Calculated properties

[Pb(SO<sub>4</sub>)(H<sub>2</sub>O)<sub>3</sub>]⁰(aq) (seesaw, singlet, ligand bound by 1 sulfuryl O; ligand, in any protonation state: sulfate) was studied in B3LYP-D4/C-PCM with 12 explicit outer waters, where its mean bond length from Pb to the ligand's sulfuryl O equals 2.443 Å, its mean Pb–O(H2O) bond length equals 2.527 Å, its number of solute–outer water hydrogen bonds with the solute as donor equals 4 and its count of accepted hydrogen bonds from outer-sphere water equals 6.

Within r2SCAN on HSE06 geometries, C on Si's site next to C on Si's site in beta-Si3N4 in P63/m (charge +1, spin 1/2, about Cs symmetry, nucleus: C with 4 N at 1.46 to 1.53 Å, part of the defect, 1.46 Å from the atom with the most spin) (remark: in a test radical the isotropic part was over 25% off the all-electron value) is found to have a ¹³C isotropic hyperfine parameter a<sub>iso</sub> of -30.1 MHz and an axial component b of the carbon-13 hyperfine tensor (A∥ = a + 2b) of 1.93 MHz.

Within r2SCAN, wurtzite Ga<sub>0.75</sub>Sc<sub>0.25</sub>N with 12.5% B on the cation sublattice (stress-free, one quasi-random Ga30Sc12B6N48 cell, single domain) (remark: not checked against measurements) is found to have a second-order elastic constant C11 of 277 GPa, a second-order elastic constant C12 of 133 GPa, a second-order elastic constant C13 of 118 GPa, a second-order elastic constant C33 of 250 GPa and a second-order elastic constant C44 of 86 GPa.

The reaction GeH3Cl(g) → GeH3* + Cl* (dissociative adsorption; the two halves go to facing atoms of two dimer rows) at whichever two nearby dimer atoms give the lowest path (bare Si and bare Si) on bare silicon (001) wafer surface, 2×1 reconstructed (2.36 nm² cell) was studied in transition-state theory on rev-vdW-DF2//r2SCAN+rVV10 (remark: r2SCAN+rVV10 missed its lab check on barriers; a state with two lone dangling bonds may have a lower, spin-polarized form; the saddle may be that of another motion), where its decadic logarithm of the rate per available site in 1/s, from the gas phase over the barrier, at 1 Torr and 600 °C equals 4.5, its decadic logarithm of the rate per available site in 1/s, from the gas phase over the barrier, at 1 Torr and 800 °C equals 4.1 and its decadic logarithm of the rate per available site in 1/s, from the gas phase over the barrier, at 1 Torr and 1000 °C equals 3.8.

The etch step *RuO + *F → RuOF(g) (the Ru is an adatom, and takes F from the terrace) on Ru(0001) with 1.0 F per nm² on its terrace (1.01 nm² cell) was studied in r2SCAN+rVV10 (remark: the saddle may be that of another motion), where its TS Bader partial charge on the reacting F atom equals -0.66 e.

an isolated pair of neutral Na and Sb atoms (lowest electronic state found, head-on collision, by centre-of-mass energy) was studied in scalar-relativistic CCSD(T) (remark: not checked against measurements), where its minimum internuclear distance at a collision energy of 1000 eV equals 0.513 Å and its minimum internuclear distance at a collision energy of 3000 eV equals 0.3435 Å.

InP (indium(III) phosphide) in F-43m (under a constant hydrostatic pressure of 8 GPa, in shear on (111) along [11-2], other stresses relaxed, stress and strain counted from the hydrostatic state) was studied in RPBE (remark: not checked against measurements), where its ideal shear strength (ISS) taken as the first peak in true stress equals 2.93 GPa and its engineering shear strain γ at the ideal shear strength equals 28 %.

Within ωB97M-V//ωB97X-D3(BJ), gaseous IrO2 (name: iridium dioxide) (remark: not checked against measurements) is found to have an adiabatic ionisation potential (AIP) of 10.64 eV, a vertical first electron affinity of 3.46 eV, an adiabatic electron affinity (AEA) of 3.50 eV and a vertical electron detachment energy of the anion of 3.57 eV.

Within HSE06 (partly with r2SCAN force constants) + T-matrix and Boltzmann transport, a substitutional W dopant in diamond-cubic germanium in Fd-3m (neutral, 2 unpaired electrons, 1e20 defects/cm³) (remark: the same calculation in r2SCAN missed its lab check; leaves out scattering by the defect's spin or reorientation; from a small supercell, whose images affect the defect strongly) is found to have an average phonon-defect scattering rate at 0.5 THz due to force-constant changes only of 0.037 ns⁻¹, an average phonon-defect scattering rate at 1 THz due to force-constant changes only of 0.69 ns⁻¹, an average phonon-defect scattering rate at 1.5 THz due to force-constant changes only of 5.3 ns⁻¹, an average phonon-defect scattering rate at 2 THz due to force-constant changes only of 64 ns⁻¹, an average phonon-defect scattering rate at 3 THz due to force-constant changes only of 52 ns⁻¹ and an average phonon-defect scattering rate at 4 THz due to force-constant changes only of 12 ns⁻¹.

Within rev-vdW-DF2, Pt in place of one Si atom 3.0 Å below the Si-terminated NiSi2(111) surface is found to have a vertical position of Pt above the clean surface's outermost atoms of -2.91 Å, an off-site relaxation distance of platinum of 0.13 Å, a nearest Pt–Si separation of 2.54 Å, a nearest Pt–Ni separation of 2.57 Å, a QTAIM charge of Pt of -0.88 e and a max. host atom displacement of 0.44 Å.

CNH<sub>2</sub>(ads) → NH<sub>2</sub>(ads) + C(ads) on Ir(111) was studied in optB88-vdW//rev-vdW-DF2 (remark: the same calculation in rev-vdW-DF2 missed its lab check), where its forward activation barrier from the adsorbed reactant equals 1.81 eV.

Within HSE06 on r2SCAN geometries, an O atom (bonded to 2 Ga and 1 Zn; 3.23 Å from the defect) at interstitial H (charge -1; as H on metal; nearest metals Zn at 1.6 Å, Ga at 1.8 Å, Zn at 2.8 Å, Zn at 2.9 Å and Ga at 2.9 Å) in amorphous mixed oxide of indium, gallium and zinc in the atomic proportions 1:3:2 (remark: such values missed their lab check; a learned potential made the glass; usually not the lowest form at this charge) is found to have a ¹⁷O quadrupole coupling constant (C_Q) of 5.10 MHz.